{"compound": "monoclinic ScLaK₂Te₄", "space_group": "No. 12", "method": "DFT-PBEsol", "formation energy [eV/atom]": -1.32}
{"compound": "rhombohedral Si₅C₃Ge₂", "space_group": "No. 160", "system": "(0001) in-plane biaxial strain of -1%", "method": "DFT-PBEsol", "volume [Å^3/atom]": 13.3}
{"compound": "monoclinic Sn₃InAu", "space_group": "No. 9", "system": "-1% strain applied along the [001] axis", "method": "DFT-PBE", "volume [Å^3/atom]": 26.1}
{"compound": "Cs3Rb", "space_group": "Fm-3m", "system": "-2% biaxial strain in the (111) plane", "method": "PW91", "volume [Å^3/atom]": 78.8}
{"compound": "tetragonal Cu₂SiO₄", "space_group": "No. 141", "system": "+1.5% strain applied along the [001] axis", "method": "DFT-PBE", "magnetic moment per atom [μB per atom]": 0.28}
{"compound": "monoclinic CoZrHfP", "space_group": "No. 6", "method": "DFT (LDA)", "formation energy [eV/atom]": -1.05}
{"compound": "Ti3Ta5C4", "space_group": "P3m1", "system": "-1% uniaxial strain along [0001]", "method": "DFT-PBE", "volume [Å^3/atom]": 13.4}
{"compound": "Ta2NbMoC4", "space_group": "Cm", "system": "+2.4% biaxial strain in the (001) plane", "method": "DFT-PBE", "density of electronic states g(E) within roughly 0.2 eV on either side of the Fermi level [states/eV per atom]": 0.344, "energy relative to the unstrained structure [meV per atom]": 24.39, "⟨σ_∥⟩ (tension positive) [GPa]": 14.56}